formula & case & theory & remark & core-level In 3d binding-energy shift (relative to its element's mean in the defect-free film) [eV] \\
\hline
InGaZnO$_4$ (amorphous, low density, 4.75 g/cm³) & In atom (with a share of the trapped electrons; neighbours O at 2.14, 2.22 and 2.27 Å; nearest metal Ga at 3.00 Å; 1.71 Å from the defect) at an O vacancy holding one H (charge -1; as H on metal; the missing O was bonded to 2 In, 1 Ga and 1 Zn; nearest metals In at 1.7 Å, Ga at 2.0 Å, In at 2.4 Å, Zn at 2.7 Å and Zn at 3.4 Å) & r²SCAN ΔSCF & not checked against measurements; a learned potential made the glass; it may ionize in a larger cell; metals trap two of the electrons, and in HSE06 such forms are almost never as stable as charge +1; without the cell's charged background, about 0.2 eV higher per unit of positive charge & -0.46 \\